Computed values

* Rh thermal ALD process [RhCl(PF₃)₂]2/H₂ on Rh(100), doses: 10 Pa for 2 s then 100 Pa for 10 s, with 5 s purges: a mean-field microkinetic model on RPBE//rev-vdW-DF2 (worse than guessing on published processes) (remark: this model missed its lab check; unlimited, CVD-like growth from an endless supply of gas) net GPC (Rh, 400 °C) 12 atoms/nm²